Simulation summary

[N12] SnTi2 in I4/mmm: density of states within about 0.2 eV of the Fermi level = 1.079 states/eV per atom, mean Fermi velocity = 1.828 10⁵ m/s, Drude plasma energy (mean over directions) = 2.533 eV, Drude plasma energy (in the basal plane) = 2.303 eV, Drude plasma energy (along c) = 2.939 eV, resistivity times mean free path, ρλ (mean over directions) = 16.54 10⁻¹⁶ Ω m²
[DFT-HSE06] RuO2 (ruthenium oxide) in P4_2/mnm, +3% equibiaxial strain in (110), other strain components zero: density of states within about 0.2 eV of the Fermi level = 0.197 states/eV per atom
[DFT-HSE06] Ni5Mn in Cmmm, +2.25% shear deformation between [100] and [010]: density of states within about 0.2 eV of the Fermi level = 0.291 states/eV per atom, spin polarisation near the Fermi level = -25.09 %, largest spin moment on one atom = 3.998 μB, energy relative to the unstrained cell = 1.761 meV/atom, shear stress = 2.273 GPa
[vdW-DF2] Ga4NP2Sb in P3m1: density of states within about 0.2 eV of the Fermi level = 0.116 states/eV per atom
[r²SCAN+rVV10] NbMo2Si6 in C222, -2% biaxial strain in the (001) plane: density of states within about 0.2 eV of the Fermi level = 0.280 states/eV per atom, energy relative to the unstrained cell = 16.18 meV/atom, mean in-plane stress, positive in tension = -9.944 GPa
[WC] CuPtSb2 in P-3m1: density of states within about 0.2 eV of the Fermi level = 0.352 states/eV per atom, mean Fermi velocity = 7.754 10⁵ m/s
[mBEEF] L12 yttrium trialuminide: density of states within about 0.2 eV of the Fermi level = 0.273 states/eV per atom, mean Fermi velocity = 8.988 10⁵ m/s, energy relative to the P63/mmc structure = 29.57 meV/atom
[DFT (LDA)] Al3NiRu2 in P-3m1, biaxially strained by +4.5% in the (0001) plane: density of states within about 0.2 eV of the Fermi level = 0.255 states/eV per atom, energy relative to the unstrained cell = 64.36 meV/atom, mean in-plane stress, positive in tension = 17.14 GPa